First-principles data

[HSE] Zr₂TiPt₂Ni [P2₁/m] (remark: doubtful: it includes the strain energy of another functional's geometry): heat of formation = -0.91 eV/atom
[SOGGA] Y₃GeTe₂ [Immm] (remark: doubtful: it includes the strain energy of another functional's geometry): heat of formation = -1.30 eV/atom
[HSE] CuMoO4-III [P-1], (010) surface, 9.7 Å film (remark: not the ground state; doubtful: two programs disagree under PBEsol): total magnetic moment per atom = 0.17 μB per atom
[HSE12s] Ta₂Nb₃Fe [Cm]: average DOS within approximately ±0.4 eV of the Fermi level = 0.842 states/eV per atom, spin polarisation in the vicinity of the Fermi level = -3.83 %, highest spin moment of any atom = 3.429 μ_B